First-principles data

Q: What does DFT (r2SCAN) give for Ta₃₂CdBa₇O₈₈ (P312)?
A: The volume is 13.4 Å³/atom.

Q: What does hybrid DFT (HSE06) give for YSb3O9 (P21/m)?
A: The theoretical band gap is 3.38 eV.